Computed values

HSE run on oxygen vacancy with 2 adjacent Hf replaced by 2 Al near the interface between amorphous HfO2 and amorphous SiO2, 1.2 Å into the amorphous HfO2 from interface 1 (remark: one site in one model; the glass itself may hold the carrier; a nearby site is lower; a lower state of another sort isn't counted; includes a wider rearrangement of the stack; involves a charge at which the stack's own anions bond to each other; this method missed its lab check) finished: +2/0 CTL referenced to the VBM of amorphous HfO2 = 0.37 eV